* HfO2 on InGaZn4O7 (both amorphous), Zn vacancy with added H (charge -1; 1.4 Å into the amorphous InGaZn4O7 from the interface; nearest its centre are H at 1.5 Å, O at 2.0 Å and O at 2.0 Å) in a stack: PBEsol on HSE06 geometries (remark: atoms' shifts narrowly missed their lab check; one small model of the interface; includes a wider rearrangement of the stack; the passivant doesn't stay bonded at the defect) defect-induced initial-state ΔE_B(Hf 4f) for one atom at a distance of 2.6 Å from the defect center 0.21 eV, defect-induced initial-state ΔE_B(O 1s) for one atom at a distance of 3.1 Å from the defect center 0.07 eV, defect-induced initial-state ΔE_B(Zn 2p) for one atom at a distance of 3.2 Å from the defect center 0.43 eV, defect-induced initial-state ΔE_B(O 1s) for one atom at a distance of 3.5 Å from the defect center 0.35 eV, mean initial-state Zn 2p core-electron binding energy shift (ΔCEBE) induced by the defect on 2 atoms lying 3.7 Å from its centre -0.11 eV, defect-induced initial-state ΔE_B(O 1s) for one atom at a distance of 3.7 Å from the defect center -0.76 eV